Compound  Space group  System  Method  Remark  Result
surface reaction Mo(HCl)NCl4(ads) → MoNCl4(ads) + HCl(ads) on Mo/N-terminated β-Mo2N(001)  -  -  harmonic transition-state theory on RPBE//rev-vdW-DF2  only an estimate, as no saddle converged  log10 of the forward rate constant in s⁻¹ (200 °C) 13.0; log10 of the forward rate constant in s⁻¹ (300 °C) 13.1; log10 of the forward rate constant in s⁻¹ (400 °C) 13.1; log10 of the backward rate constant in s⁻¹ (300 °C, per site at unit coverages) 5.0
clean Mo(110)  -  MoOCl4 adsorbed on a full inhibitor layer of 3-hexyne (bound by hexyne → C6H9* + ½ H2; 3.3 per nm²), less one molecule per cell,, slab cell with a surface area of 1.54 nm²  transition-state theory on optB88-vdW//r2SCAN+rVV10  not checked against measurements; with estimated vibrations  Arrhenius activation energy of molecular desorption (400 °C) 4.19 eV; log10 of the rate constant of molecular desorption in s⁻¹ (250 °C) -22.8; log10 of the rate constant of molecular desorption in s⁻¹ (400 °C) -13.8; log10 of the rate constant of molecular desorption in s⁻¹ (550 °C) -8.1
SiH4* dissociation to SiH3* + H* on Cl/Rh(111) with 4.0 Cl atoms/nm²  -  lateral cell area: 1.01 nm²  optB88-vdW//rev-vdW-DF2  the same calculation in rev-vdW-DF2 missed its lab check on clean surfaces' barriers; an adsorbed state may be short-lived; no saddle was found on the path; further bonds break past the saddle  energy of the proposed path's top above the separately adsorbed products 1.53 eV
InGaZnO4 (amorphous, low density, 5.24 g/cm³)  -  O atom (bonded to 2 Ga and 1 Zn; 2.81 Å from the defect) at an O vacancy holding one H (charge -1; as H on metal; the missing O was bonded to 2 In and 1 Zn; nearest metals In at 1.6 Å, In at 1.8 Å, Zn at 2.2 Å, Zn at 2.6 Å and In at 3.4 Å)  r2SCAN  not checked against measurements; a learned potential made the glass; metals trap two of the electrons, and in HSE06 such forms are almost never as stable as charge +1; without the cell's charged background, about 0.2 eV higher per unit of positive charge; with the core hole its sign may differ  initial-state O 1s binding-energy shift (relative to its element's mean in the defect-free film) -0.49 eV; initial-state O 1s binding-energy shift (relative to the same atom without the defect) -0.22 eV
gas-phase dissociative electron attachment e⁻ + Se(iPr) → Se + iPr⁻  -  -  ωB97M-V//ωB97X-D3(BJ)  not checked against measurements  thermochemical threshold energy at 0 K 2.83 eV
amorphous In-Zn oxide (In:Zn = 1:2)  -  Zn atom (bonded to 4 O; 2.65 Å from the defect) at interstitial H (charge -1; as H on metal; nearest metals Zn at 1.6 Å, In at 1.9 Å, Zn at 2.7 Å, Zn at 2.8 Å and Zn at 2.8 Å)  r2SCAN  not checked against measurements; a learned potential made the glass; the structure isn't a minimum in HSE06; usually not the lowest form at this charge; without the cell's charged background, about 0.2 eV higher per unit of positive charge; with the core hole its sign may differ  initial-state Zn 1s binding-energy shift (relative to its element's mean in the defect-free film) 0.09 eV; initial-state Zn 1s binding-energy shift (relative to the same atom without the defect) 0.49 eV
gas-phase reaction Rh(MeCp)(cod) → Rh(MeCp) + cod  -  cod: 1,5-cyclooctadiene  a collision-limit estimate on ωB97M(2)//PBE0-D3(BJ)  not checked against measurements  log10 of an upper bound on the high-pressure rate constant in s⁻¹ (200 °C) -23.2; log10 of an upper bound on the high-pressure rate constant in s⁻¹ (300 °C) -15.4; log10 of an upper bound on the high-pressure rate constant in s⁻¹ (400 °C) -10.0
P2Pd15  R-3  at the r2SCAN equilibrium geometry  LAK  -  product ρλ of resistivity and mean free path (constant mean free path, along a) 22.4 ×10⁻¹⁶ Ω m²; product ρλ of resistivity and mean free path (constant mean free path, along c) 25.0 ×10⁻¹⁶ Ω m²; product ρλ of resistivity and mean free path (constant mean free path, from the conductivity's mean over directions) 23.2 ×10⁻¹⁶ Ω m²
gas-phase reaction RuCp(dmpd) + NH3 → RuCp(NH2) + Hdmpd  -  dmpd: 2,4-dimethylpentadienyl  ωB97M-V//PBE0-D3(BJ)  not checked against measurements  reaction enthalpy at 298 K 211.4 kJ/mol; Gibbs energy of reaction at 298 K and 1 bar 190 kJ/mol; Gibbs energy of reaction at 500 K and 1 bar 176 kJ/mol; Gibbs energy of reaction at 700 K and 1 bar 162 kJ/mol
clean Ir(111)  -  C atom (bonded to H and 2 C, and to Ir of the surface; C-C 1.48 to 1.52 Å, C-surface Ir 2.12 Å; one of 3 alike) of intact adsorbed CpH, surface coverage 0.98 nm⁻²  r2SCAN on r2SCAN+rVV10 geometries  -  Bader charge of C (ground state) -0.05 e; Bader charge of C (with the core hole, counting its charge) -1.05 e; adsorbate's gain of Bader electrons with the core hole (which overstates the charge transfer) 0.88; range of the initial-state C 1s shifts over the like atoms (highest less lowest) 0.37 eV
aqueous cleavage of the Si-H bond of SiH(SiH3)2-H (a cluster model of silicon) by HF with acetic acid  -  3 more waters included explicitly, 1 mol dm⁻³ etchant with its components already associated, proceeds associatively  ωB97M-V/SMD//B3LYP-D4  this method missed its lab check  Gibbs energy barrier at 25 °C (largest rise from the reactants or any minimum reached first) 84.0 kJ/mol; log10 of the Eyring rate per bond in s⁻¹ (25 °C, 1 mol/L of preassociated etchant) -1.9
Cl⁺ fragment ion production via e⁻ + WCl3Br → WCl2Br + Cl⁺ + 2e⁻ in the gas phase  -  -  B2GP-PLYP-D3(BJ)//ωB97X-D3(BJ)  not checked against measurements  thermochemical threshold energy at 0 K 16.83 eV
clean Ge(100) surface in the p(2×2) buckled-dimer reconstruction  -  etch step (*Ge)2(*GeCl)GeCl → (*Ge)2GeCl2 + *Ge (Cl moving from its neighbour; once the site has reacted with 1 Cl2), A = 1.28 nm² per surface cell  rev-vdW-DF2//r2SCAN+rVV10  r2SCAN+rVV10 missed its lab check on barriers; other bonds change too; the product isn't quite the equation's  reverse barrier 0.99 eV
amorphous phase of In-Ga-Zn-O with 1:1:2 cation stoichiometry  -  hydroxyl's O at interstitial H (charge +1)  r2SCAN with a full core hole  such values missed their lab check; a learned potential made the glass; some sites include a lasting rearrangement of the glass  shift of the onset of the O K-edge absorption (relative to the same atom without the defect, mean over the 3 sites where it's bonded to 1 Ga and 1 Zn) 1.77 eV; shift of the onset of the O K-edge absorption (relative to the same atom without the defect, mean over the 4 sites where it's bonded to 2 In and 1 Zn) 1.90 eV; shift of the onset of the O K-edge absorption (relative to the same atom without the defect, mean over the 3 sites where it's bonded to 1 In and 2 Zn) 1.97 eV; shift of the centroid of the O K-edge absorption (relative to the same atom without the defect, mean over 16 sites) 0.89 eV; shift of the centroid of the O K-edge absorption (relative to the same atom without the defect, lowest of 16 sites) 0.33 eV; shift of the centroid of the O K-edge absorption (relative to the same atom without the defect, highest of 16 sites) 1.24 eV
near-interface oxygen vacancy in a-SiO2/a-InGaZnO4, structural model 2  -  4.4 Å deep in the a-SiO2 layer measured from interface 2, bonded to 2 Si  HSE06  one site in one model; this method missed its lab check  isotropic Si-29 hyperfine coupling of the atom with the most spin (charge state +1) -1230.7 MHz
neutral Ca atom interacting with a neutral Sb atom in vacuum  -  lowest-energy electronic solution found  scalar-relativistic r2SCAN  -  highest occupied orbital energy (0.6 Å apart) -3.71 eV; highest occupied orbital energy (0.7 Å apart) -3.13 eV; highest occupied orbital energy (0.8 Å apart) -3.52 eV; highest occupied orbital energy (0.9 Å apart) -3.77 eV; highest occupied orbital energy (1 Å apart) -4.43 eV; highest occupied orbital energy (1.1 Å apart) -4.06 eV